Within r2SCAN molecular dynamics, the recoil ejection of OSiCl3 from the surface of 9.7 nm⁻² geminal-silanol α-quartz SiO2(0001) modified by Cl replacement of OH at 9.7 nm⁻² (kick along the outward normal to the group OSiCl3 as a whole, which has 1 O-Si bond to the surface and whose O lies 2.95 Å below the highest atom, 1.44 nm² cell at 0 K, one trajectory after a recoil of 21.11 eV) is found to have a Δz of OSiCl3 at 9.9 fs of 0.510 angstrom, a Δz of OSiCl3 at 20.25 fs of 1.00 angstrom, a Δz of OSiCl3 at 32.58 fs of 1.54 angstrom, a Δz of OSiCl3 at 45.79 fs of 2.04 angstrom, a Δz of OSiCl3 at 63.01 fs of 2.52 angstrom and a Δz of OSiCl3 at 82.93 fs of 3.11 angstrom.